First-principles data

With the study of a defect (r2SCAN, against HSE06's band edges, with one trapped carrier's self-interaction removed), we obtain for the point defect Li(i) in Zr3SiO8 [No. 121] a ΔE_f of the defect at midgap under optimal growth conditions for its formation of 0.28 eV and a lithium interstitial defect formation energy relative to the pure element, with the Fermi level at midgap of -0.95 eV.
Calculations on the point defect H(i) in YNb3O6 [No. 182] with the study of a defect (r2SCAN, against HSE06's band edges) yield a ΔE_f of the defect at midgap under optimal growth conditions for its formation of 2.61 eV.
With the study of a defect (r2SCAN, against HSE06's band edges), we obtain for the point defect Cl(i) in AlF3 [No. 129] a ΔE_f of the defect at midgap under optimal growth conditions for its formation of 4.35 eV and a chlorine interstitial defect formation energy relative to the pure element, with the Fermi level at midgap of 3.15 eV.
With the study of a defect (r2SCAN, against HSE06's band edges), we obtain for the point defect H(i) in ordered Ga0.5Al0.5Sb [No. 122] a ΔE_f of the defect at midgap under optimal growth conditions for its formation of 1.69 eV.
Calculations on interstitial H in B2AsP [Pna21] with the study of a defect (r2SCAN+rVV10, against HSE06's band edges) yield a ΔE_f of the defect at midgap under optimal growth conditions for its formation of 2.81 eV.
Calculations on the point defect H(i) in ordered InAs0.25P0.75 [No. 38] with the study of a defect (r2SCAN+rVV10, against HSE06's band edges) yield a ΔE_f of the defect at midgap under optimal growth conditions for its formation of 1.52 eV.
With the study of a defect (r2SCAN, against HSE06's band edges), we obtain for As on Se's site in antifluorite Rb2Se [Fm-3m] a ΔE_f of the defect at midgap under optimal growth conditions for its formation of 0.65 eV, an acceptor-related photoluminescence band maximum ħω_max of 1.67 eV and a defect capture barrier E_b (classical) of 1.80 eV.
Calculations on the point defect H(i) in MgGeP2 [No. 122] with the study of a defect (r2SCAN, against HSE06's band edges) yield a ΔE_f of the defect at midgap under optimal growth conditions for its formation of 1.50 eV.